Calculated properties

Within HSE06-D3(BJ)//r2SCAN+rVV10, the etch step CF4(g) → CF3 (near the surface, with no covalent bond to it) + F (on 1 Ga) (CF4 breaking its C-F bond) on pristine GaP(110) surface (1.25 nm² surface cell) (remark: not checked against measurements; its electronic state is in doubt) is found to have a reaction energy ΔE$_r$ from the isolated reactants to the product of 1.89 eV.

An In atom (neighbours O at 2.12, 2.12, 2.14, 2.18 and 2.19 Å; nearest metal In at 3.10 Å; 3.3 Å from the defect) at interstitial H (charge +1; as a hydroxyl; nearest metals In at 2.4 Å, In at 2.6 Å, Ga at 3.0 Å, In at 3.1 Å and In at 3.3 Å) in amorphous In-Ga-Zn oxide (In:Ga:Zn = 3:2:1) was studied in LAK on r2SCAN geometries (remark: such values missed their lab check, which had only other elements; a learned potential made the glass), where its indium-115 quadrupolar coupling C_Q equals 262 MHz and its electric field gradient asymmetry parameter equals 0.02.

Within detailed balance with unit sticking on rev-vdW-DF2, CH$_3$C(CH$_3$)NH adspecies on the Al termination of NiAl(100) (remark: this method missed its lab check on binding energies) is found to have a log10(k$_d$/s⁻¹) for desorption at 200 °C of -7.4, a log10(k$_d$/s⁻¹) for desorption at 300 °C of -2.9 and a log10(k$_d$/s⁻¹) for desorption at 400 °C of 0.3.

Within HSE06, Nb on Hf's site near the interface of monoclinic HfO2(001) on amorphous SiO2 (distance from interface 2 into m-HfO$_2$: 1.0 Å, site bonded to 7 oxygen atoms) (remark: one site in one model; this method missed its lab check) is found to have a vertical charge-transition level from +1 to 0, measured from the m-HfO$_2$ valence-band maximum of 5.41 eV, a lattice relaxation energy following the vertical +1 → 0 transition of 1.28 eV, a vertical charge-transition level from 0 to +1, measured from the m-HfO$_2$ valence-band maximum of 2.98 eV, a lattice relaxation energy following the vertical 0 → +1 transition of 1.15 eV and a configuration coordinate displacement ΔQ for the +1/0 transition of 4.1 amu^½ Å.

Tl on Si's site at the Lomer edge dislocation in Si (space group Fd-3m) (Burgers vector 1/2⟨110⟩, line along ⟨110⟩, glide plane (001), core structure: 5/7 ring, one defect per 15.4 Å of line) was studied in dielectric-dependent r2SCAN hybrid on r2SCAN geometries (remark: the same calculation in r2SCAN missed its lab check; the crystal between the cell's cores is strongly sheared), where its dislocation binding energy of the defect with charge -1, positive if attractive equals 1.58 eV.

Interstitial S in TiAlN2 (space group I41/amd) (another low site, S takes a site of N and pushes that atom out, S next to 3 Al and 3 Ti and 3 N, host N displaced off the lattice sites, 0.07 Å from the nearest ideal N site) was studied in PBEsol on rescaled r2SCAN geometries (remark: not checked against measurements; the small cell strains the interstitial, raising its energy), where its energy relative to r2SCAN's most stable site (S next to 3 Al, 3 Ti and 2 N, host N displaced off the lattice sites), without zero-point energy equals 0.08 eV.

Al-doped polar orthorhombic ZrO$_2$ (Pca2₁) with Al on 12.5% of cation sites and charge-compensating vacancies on 3.12% of O sites (in-plane cell vectors of the polar phase's (111) plane scaled by 0% biaxial strain, own orientation of lowest energy, one special quasi-random Zr$_{28}$Al$_4$O$_{62}$ cell) was studied in r2SCAN (remark: not checked against measurements; the best-oriented polar phase is strongly distorted), where its shortest pseudocubic lattice parameter equals 5.012 angstrom, its pseudocubic lattice parameter b$_{pc}$, with a$_{pc}$ ≤ b$_{pc}$ ≤ c$_{pc}$ equals 5.096 angstrom and its largest pseudocubic lattice parameter equals 5.271 angstrom.

An O atom (neighbours In at 2.14 Å (which has 6 O), In at 2.16 Å (6 O), In at 2.17 Å (5 O), In at 2.21 Å (5 O); 3.04 Å from the defect) at an O vacancy (charge 0; the missing O was bonded to 3 In; nearest metals In at 2.3 Å, In at 2.3 Å, In at 2.4 Å, In at 2.8 Å and In at 3.2 Å) in a-In-Zn-O (cation ratio In:Zn = 5:1) was studied in r2SCAN ΔSCF (remark: not checked against measurements; a learned potential made the glass), where its XPS chemical shift ΔE$_b$ of the O 1s level relative to its mean in the defect-free film equals 0.19 eV.

The reaction As-Se + HCl → As-Cl + H-Se of one molecule with one As-Se bond in a-As$_2$Se$_3$ (at one 2.43 Å bond picked for a low transition state and for a low product, with the attacked As bonded to 3 Se, and the leaving Se to 2 As at an angle of 88° to the bond, at the transition state) was studied in r2SCAN+rVV10 (remark: a learned potential made the glass; the highest of 2 saddles; a higher saddle may lie on the way), where its Bader charge on the attacked As atom equals 0.63 e, its atoms-in-molecules (AIM) net charge of the leaving selenium equals -0.16 e, its Bader charge of the chlorine from the molecule equals -0.63 e and its q$_{Bader}$(transferred H) equals 0.12 e.

thermal atomic layer deposition of NiSi on NiSi(010) (Ni/Si-terminated, axes b < a < c), first dose CpNi(allyl), second dose Si$_2$H$_6$ (doses: 10 Pa for 2 s then 100 Pa for 10 s, with 5 s purges) was studied in a mean-field microkinetic model on r2SCAN+rVV10//rev-vdW-DF2 (worse than guessing on published processes) (remark: this model missed its lab check; growth from the precursor alone may be false; the precursor already loosens a ligand as it lands; the model has no sink for the precursor's carbon, so any that stays limits growth; saturation is unsure, as dense layers rebuild the surface; self-limited growth, off the film's composition), where its net number of Ni atoms deposited per unit area per cycle at 100 °C equals 4.7 atoms/nm² and its net number of Si atoms deposited per unit area per cycle at 100 °C equals 9.4 atoms/nm².

Within r2SCAN, amorphous In-Mg-Zn-O (In:Mg:Zn = 3:1:2) (remark: a learned potential made the glass; this method's gaps are too narrow, to judge by measurements; larger cells give narrower gaps) is found to have a calculated E$_g$ (incl. band tails) of 1.08 eV.

A pair of chlorine atoms substituting for ruthenium in off-center positions in Ru (space group P6$_3$/mmc) (96-site cell, d = 2.81 Å (sites 2.65 Å apart), no host neighbours in common, CN(Cl–Ru) = 4 for each Cl) was studied in PBEsol on rescaled r2SCAN geometries (remark: the same calculation in r2SCAN missed its lab check on indium's pairs in Cu and Ag; may include binding to the vacancy beside Cl), where its pair binding energy (positive when binding is favorable) equals 1.091 eV.

The V_Ta–B complex in Ta$_2$C (space group P$\bar{3}$m1) (B with 1 C and 4 Ta neighbors, incl. vacancy formation, μ_B from B$_2$H$_6$ with H$_2$ released, μ_Ta from pure Ta) was studied in PBEsol on rescaled r2SCAN geometries (remark: not checked against measurements), where its heat of solution without zero-point correction equals 4.42 eV and its impurity solution energy after r2SCAN zero-point correction equals 4.07 eV.

Within DD-r2SCAN, Mg on Si's site next to P on Si's site in α-quartz SiO2 (space group P3221) (net spin 1 μB at charge -2 and 0 μB at charge -3) (remark: one charge is never the lowest (negative U); the pair isn't bound at some charges; an unsure charge correction; one vibration describes it poorly; such barriers missed their lab check, and real ones can be far lower) is found to have a classical electron capture barrier at charge -2 from the configuration coordinate diagram of 0.29 eV, a Marcus barrier height for electron trapping at the defect with charge -2 of 0.10 eV and a non-radiative hole-capture barrier by Marcus theory, starting from charge state -3 of 2.49 eV.

A substitutional Ti impurity at the Hf site in o-HfO$_2$ (space group Pca2$_1$) (q = +1, S = 1/2, approximately C1 symmetry) was studied in DD-PBE0 on HSE06 geometries (remark: a lower, rearranged state exists; the electron may be partly the host's own), where its total hafnium spin population equals -0.02 electrons, its total oxygen spin population equals 1.06 electrons and its total titanium spin population equals -0.04 electrons.

Within r2SCAN+rVV10, a single W adatom on 2 ML pseudomorphic Cu/W(110) (remark: the adatom is metastable, as it's lower once it enters or rearranges the surface; the adatom is partly embedded, or the surface buckles under it; functionals disagree on its spin; the added element's arrangement is assumed) is found to have a nearest Cu neighbor distance at the minimum-energy binding site of 2.44 angstrom, an adsorption height at the most stable site, measured from the clean surface's topmost atom of 0.17 angstrom, a QTAIM (Bader) charge at the minimum-energy site of 0.44 e and a magnitude of the Hirshfeld atomic spin population N↑ − N↓ of the adatom at the minimum-energy site of 1.39 μB.

SnO$_2$ (space group P4$_2$/mnm) (rutile-type, [100] uniaxial tension, all other stress components relaxed) was studied in r2SCAN, where its [010] lateral strain at a longitudinal tensile strain of 1% equals -0.6 %, its [010] lateral strain at a longitudinal tensile strain of 2.5% equals -1.5 %, its [010] lateral strain at a longitudinal tensile strain of 5% equals -3.0 %, its [010] lateral strain at a longitudinal tensile strain of 7.5% equals -4.3 %, its [010] lateral strain at a longitudinal tensile strain of 10% equals -5.6 % and its [010] lateral strain at a longitudinal tensile strain of 12.5% equals -6.8 %.

Within rev-vdW-DF2, WOCl$_4$ adsorbed on the clean Mo(110) surface (intact molecule, surface coverage 0.89 nm^-2) (remark: partly dissociated, with a bond stretched by over 18%; at best metastable, as a reacted form is lower in r2SCAN+rVV10) is found to have a shortest bond length between an W atom of the adsorbate and an Mo atom of the surface of 2.54 angstrom.

an O vacancy with added H and OH near the interface of nitrided SiO2 on the polar faces of 4H-SiC (0.9 Å deep in nitrided amorphous SiO$_2$, counted from interface 1 (Si face (0001) of 4H-SiC)) was studied in TASK (remark: one site in one model; one charge is only metastable; a lower structure may be missing; its rebonding leaves an atom further out short of a bond; the defect moves or rebonds away from this site; the same calculation in HSE06 missed its lab check), where its +1/0 trap level above the valence band edge of 4H-SiC equals -0.77 eV.

Within r2SCAN, Tc on Al's site in α-Al2O3 (space group R-3c) (net spin 1 μB at charge +3 and 2 μB at charge +2) (remark: one charge would lose its carrier to a band; this method missed its lab check) is found to have a transition level ε(3+/2+) measured from the VBM of -0.15 eV and a transition level ε(3+/2+) measured down from the CBM of 7.30 eV.

An O atom (bonded to 3 In and 1 Ga; 3.46 Å from the defect) at an O vacancy with one H 4.1 Å away (charge -1; as H on metal; the missing O was bonded to 1 In and 2 Ga; the metals nearest to the vacant site are In at 1.6 Å, In at 1.6 Å, In at 2.9 Å, In at 3.2 Å and Ga at 3.5 Å) in a-In-Ga-O (cation ratio In:Ga = 2:1) was studied in r2SCAN (remark: not checked against measurements; a learned potential made the glass; metals trap two of the electrons, and in HSE06 such forms are almost never as stable as charge +1; without the cell's charged background, about 0.2 eV higher per unit of positive charge; with the core hole its sign may differ), where its O 1s binding energy shift in the initial-state approximation, relative to the O mean in the pristine film equals -0.44 eV and its O 1s binding energy shift without final-state effects, relative to the same atom in the absence of the defect equals -0.06 eV.

Sc in place of one N atom in the top plane of the TiN(100) surface (Sc relaxes off the site) was studied in BEEF-vdW on rescaled rev-vdW-DF2 geometries (remark: the same calculation in rev-vdW-DF2 missed its lab check on pure metals; magnetic, but relaxed without spin; metastable, as the impurity lies lower away from the site), where its E$_f$(Sc_N) with μ_Sc from bulk Sc and μ_N = E(NH$_3$, g) − 3/2 E(H$_2$) equals 3.81 eV and its energy of segregation from the corresponding site 4.3 Å deep to this site (negative if favorable) equals -5.72 eV.

Within r2SCAN + transition-state theory with a kT/h prefactor, a Si dangling bond (backed by three N) near the interface of Si3N4 on GaN(1-100) (4.5 Å into the amorphous Si3N4 from interface 1, total charge 0, reaction: Si• + H2 → Si-H + H) (remark: one path at one site in one model; the released atom ends up bonded, not free; not checked against measurements) is found to have a common logarithm of the forward rate coefficient in s⁻¹, with zero-point correction, at 125 °C of 9.3 and a common logarithm of the forward rate coefficient in s⁻¹, with zero-point correction, at 400 °C of 11.0.

Ga on Si's site next to Si on C's site in 4H-SiC (space group P63mc) (4H polytype, charge 0, spin 1/2, on the hexagonal site of Si and the quasi-cubic site of C, about Cs symmetry, nucleus: C with 3 Si at 1.86 to 1.87 Å and 1 Ga at 1.96 Å, 3.21 Å from the atom with the most spin, mean of 2 alike) was studied in HSE06, where its principal ¹³C hyperfine coupling constant of smallest magnitude equals 4.14 MHz, its principal ¹³C hyperfine coupling constant of intermediate magnitude equals 4.25 MHz, its principal ¹³C hyperfine coupling constant of largest magnitude equals 27.3 MHz and its core polarisation term of the ¹³C isotropic HFCC equals -8.32 MHz.